DFT results

| Crystal | Space group | Method | Modulus of elasticity in shear [GPa] | Young's modulus of elasticity [GPa] |
|---|---|---|---|---|
| ordered K0.5Na0.5AlSb4 | #11 | r²SCAN+rVV10 | 17 | 42 |
| WNbTi2C4 | #65 | r²SCAN | 224 | 543 |
| GaYPr6 | #123 | r²SCAN | 22 | 54 |
| Cu7Ag | Fm-3m | r²SCAN | 52 | 140 |
| CrP | #187 | r²SCAN | 141 | 346 |
| Ni3PdSi4 | P21/m | r²SCAN | 80 | 208 |
| Ti5Ge3 | #140 | r²SCAN | 82 | 206 |
| InSb2S4Cl | #12 | r²SCAN+rVV10 | 19 | 47 |
| Cu3Ni5Mn2Gd2 | #63 | r²SCAN | 62 | 161 |
| InSbS3 | #160 | r²SCAN+rVV10 | 16 | 43 |
| Ni4ZrMg | #216 | r²SCAN | 78 | 202 |
| Au3Ge2Si3P6 | #217 | r²SCAN | 47 | 121 |
| Mg2ScO3 | P-3m1 | r²SCAN | 126 | 304 |
| ordered Cs2CdGe0.5Si0.5Te4 | #9 | r²SCAN+rVV10 | 6 | 15 |
| Cu2(NH3)4SO4 | P-421c | r²SCAN+U | 10 | 28 |
| Pb4Te3S | R-3m | r²SCAN+rVV10 | 28 | 70 |
| ordered In0.5Ga0.5N | #122 | r²SCAN | 79 | 204 |
| Mo2HfO8 | #148 | r²SCAN+rVV10 | 16 | 32 |
| GaGeAs2 | #164 | r²SCAN+rVV10 | 30 | 75 |
| HgP2 | Pna21 | r²SCAN+rVV10 | 33 | 84 |
| Mn4ZnN5 | #87 | r²SCAN | 130 | 327 |
| Li4CrVO6 | C2 | r²SCAN+U | 100 | 240 |
| GaNiCo2Ge2 | #65 | GGA-PBEsol | 98 | 246 |
| Ta2CaNaO4F | #188 | r²SCAN | 88 | 217 |